First-principles data

Task: estimate the r2SCAN+rVV10 result for Mg4Cd10SnTe16 [Cm, No. 8].
Answer: density 5.26 g/cm³, energy above competing phases 33 meV/atom and cohesive energy 2.65 eV/atom

Q: What does HSE06 hybrid DFT give for CuMg2GaW4O16 [P2/c, No. 13]?
A: The theoretical band gap with spin-orbit coupling is 2.15 eV, the density is 7.45 g/cm³ and the energy above competing phases is 29 meV/atom.